transition-state theory on r²SCAN+rVV10 predicts that the reaction RuO4 → RuO3* + O* at a full inhibitor layer of (dimethylamino)dimethyl(octyl)silane (bound by SiMe2(nOct)(NMe2) → SiC12H28N* + ½ H2; 1.9 per nm²) on clean Ru(0001) surface (surface cell area 1.57 nm², p = 10 Pa) (remark: not checked against measurements; an unconfirmed saddle; with estimated vibrations) has a log10 of the reverse rate constant in s⁻¹ (250 °C) of 11.5 and a log10 of the reaction probability per collision (250 °C) of 0.0.
transition-state theory on r²SCAN+rVV10 gives the reaction Ru(EtCp)2 → C14H17Ru* + H* (by C-H scission, on the surface's metal atoms; Ru(EtCp)2 = bis(ethylcyclopentadienyl)ruthenium) at a full inhibitor layer of diethyl disulfide (bound by Et2S2 → 2 C2H5S*; 2.8 per nm²), less one molecule per cell, on clean TiN(100) (surface cell area 1.78 nm², p = 10 Pa) (remark: not checked against measurements; other bonds change too; with estimated vibrations) a log10 of the reverse rate constant in s⁻¹ (250 °C) of 11.6.
transition-state theory on optB88-vdW//r²SCAN+rVV10 gives the reaction CCTBA → Co2(CO)5(C6H10)* + CO* (CCTBA = dicobalt hexacarbonyl tert-butylacetylene) at a full inhibitor layer of aniline (bound by aniline → C6H6N* + ½ H2; 5.4 per nm²) on clean Cu(111) surface (surface cell area 1.48 nm², p = 10 Pa) (remark: not checked against measurements; a product has no bond to the surface, and might desorb; a structure isn't fully relaxed; a surface atom is drawn up, over an unknown barrier; from a constrained structure, not a true saddle; its electronic state is in doubt; with estimated vibrations) a log10 of the reverse rate constant in s⁻¹ (250 °C) of 11.6.